Computed values

ordered W₀.₅Mo₀.₅Se₂ (P6̄m2) by r²SCAN+rVV10 -> volume per atom 20.7 Å³/atom
SnInF₆ (R3̄) by G₀W₀@r²SCAN -> Fermi-level band narrowing in r2SCAN-based single-shot GW 2 %, occupied bandwidth from G₀W₀ on top of r²SCAN 1.86 eV, quasiparticle residue ZF at the Fermi surface in G₀W₀ starting from r2SCAN 0.52